Computed values

Crystal	Space group	Case	Method	Lattice parameter a [angstrom]	c-axis length [angstrom]	Average nearest-neighbor distance at the doped site [angstrom]	Volume change per atom [%]
CSi<sub>3</sub>	R3m, no. 160	B<sub>Si</sub> (next to 1 C), 1 in 21	PBE	3.369	17.52	1.664	-3.042